gaseous SiF(NH2)3, name: triaminofluorosilane by binary-encounter-Bethe (BEB) theory on G0W0 levels//ωB97X-D3(BJ) (remark: this method missed its lab check) -> maximum total electron-impact ionization cross section 12.1 Å²
gaseous InH3(PMe3), name: trihydrido(trimethylphosphine)indium by binary-encounter-Bethe (BEB) theory on Hartree-Fock orbitals with an ωB97M-V threshold (remark: this method missed its lab check) -> maximum total electron-impact ionization cross section 17.3 Å²
gaseous Nb(O)HEt2, name: diethylhydridooxoniobium by binary-encounter-Bethe (BEB) theory on G0W0 levels//ωB97X-D3(BJ) (remark: not checked against measurements) -> maximum total electron-impact ionization cross section 19.6 Å², incident electron energy at maximum ionization cross section 73 eV
gaseous AlMe3(OH2), name: aquatrimethylaluminium by binary-encounter-Bethe (BEB) theory on G0W0 levels//ωB97X-D3(BJ) (remark: this method missed its lab check) -> maximum total electron-impact ionization cross section 16.1 Å²
gaseous SnH2Br2, name: dibromodihydridotin by binary-encounter-Bethe (BEB) theory on G0W0 levels//ωB97X-D3(BJ) (remark: this method missed its lab check) -> maximum total electron-impact ionization cross section 13.4 Å²
gaseous SnMe2Br2, name: dibromodimethyltin by binary-encounter-Bethe (BEB) theory on G0W0 levels//ωB97X-D3(BJ) (remark: this method missed its lab check) -> maximum total electron-impact ionization cross section 19.0 Å²
gaseous AlCl(OH)2, name: chlorodihydroxoaluminium by binary-encounter-Bethe (BEB) theory on G0W0 levels//ωB97X-D3(BJ) (remark: this method missed its lab check) -> maximum total electron-impact ionization cross section 9.65 Å²
gaseous Sb(CF3)Cl2, name: dichloro(trifluoromethyl)antimony by binary-encounter-Bethe (BEB) theory on G0W0 levels//ωB97X-D3(BJ) (remark: this method missed its lab check) -> maximum total electron-impact ionization cross section 15.3 Å²
gaseous SeOF4, name: tetrafluorooxoselenium by binary-encounter-Bethe (BEB) theory on G0W0 levels//ωB97X-D3(BJ) (remark: this method missed its lab check) -> maximum total electron-impact ionization cross section 8.79 Å²
gaseous FeCl2(CO), name: carbonyldichloroiron by binary-encounter-Bethe (BEB) theory on G0W0 levels//ωB97X-D3(BJ) (remark: not checked against measurements) -> maximum total electron-impact ionization cross section 12.9 Å², incident electron energy at maximum ionization cross section 82 eV
gaseous SiHMeCl2, name: dichloro(methyl)silane by binary-encounter-Bethe (BEB) theory on Hartree-Fock orbitals with an ωB97M-V threshold (remark: this method missed its lab check) -> maximum total electron-impact ionization cross section 12.0 Å²